Computed values

1. Yb2AsI in P63/mmc: r2SCAN formation energy -1.57 eV per atom
2. Cs3Mo2Cl9 in R3m: PBE net magnetic moment 0.00 μB per atom
3. Tl2AgSbSe4 in I-42m: HSE06 calculated band gap 1.02 eV
4. Ag2RaGeS4 in I-42m: PBEsol volume 23.5 Å³ per atom
5. LaRu3SiB in P-6m2: r2SCAN density 8.79 g/cm³, energy above competing phases 99 meV/atom, cohesive energy 6.15 eV/atom, states at Fermi level 0.61 per eV per atom
6. NdCo4B in P6/mmm: r2SCAN (remark: 4f levels left out) calculated band gap 0.00 eV
7. LaTaN2I2 in P2/m: r2SCAN+rVV10 volume 23.2 Å³ per atom
8. AlCrO3(AsO4) in P1, element: Li: r2SCAN+U mean voltage of filling it with Li 4.06 V, capacity on filling it with Li 98 mAh/g
9. Mn2PtTe3I2 in P-3m1: r2SCAN+rVV10 (remark: the magnetic order is undecided) largest atomic moment 4.55 μB, magnetisation 0.00 T, lead of parallel spins over the best other order -167 meV per magnetic atom
10. PaOs2IrB2 in Cmmm: PBEsol excess of the states just below the Fermi level over those just above 7 %, density of states on the side that has fewer 0.46 per eV per atom
11. Ta2NbI7 in I4/mmm: r2SCAN+rVV10 volume 34.9 Å³ per atom
12. Co3Pt in Pmmn: r2SCAN largest atomic moment 2.05 μB, magnetisation 1.46 T, size of the spin polarisation at Fermi level 51 %, lead of parallel spins over the best other order 112 meV per magnetic atom [experimental value: Co3Pt (hexagonal, P63/mmc): saturation magnetisation 1.4 T]
13. Ni3Sn-type Mg0.75Cd0.25: r2SCAN bulk modulus 46 GPa
14. Pd6GeSi2 in P-62m: r2SCAN volume 14.5 Å³ per atom
15. Ag2Ni2TiO5 in Pm: r2SCAN+U formation energy -1.52 eV per atom
16. CsMgI3 (cesium magnesium iodide) in I4/mcm: HSE06 calculated least direct gap 2.57 eV [experimental value: CsMgI3 (CsNiCl3 type, P63/mmc): band gap 4.8 eV (approximate value)]
17. CoFeVO4 in Pm: r2SCAN+U largest atomic moment 3.94 μB, magnetisation 0.00 T, lead of parallel spins over the best other order -120 meV per magnetic atom
18. HgIn2Te4 in C2/m: r2SCAN+rVV10 net magnetic moment 0.00 μB per atom
19. BaSrNbMoO6 in F-43m: r2SCAN volume 13.4 Å³ per atom
20. TlCuP2S6 in R3: r2SCAN+rVV10 density 4.05 g/cm³, energy above competing phases 59 meV/atom, cohesive energy 3.51 eV/atom
21. CaMg2N2 (calcium magnesium nitride) in P-3m1: PBE formation energy -0.78 eV per atom
22. Hg2TeI2 in Cc: HSE06 calculated least direct gap 2.01 eV, density 6.23 g/cm³, energy above competing phases 19 meV/atom
23. TlBr in I41md: rev-vdW-DF2 density 6.57 g/cm³ [experimental value: TlBr (cubic, Pm-3m): density 7.557 g/cm³ (290.3 K)]
24. SrMnO2 in P2/m: r2SCAN+U formation energy -2.49 eV per atom